DFT results

r2SCAN predicts that a Sc(In) center in rhombohedral GaInZnO4 (space group R3m, rhombohedral) has a scandium Bader net charge at a total defect charge of 0 of 2.14 e.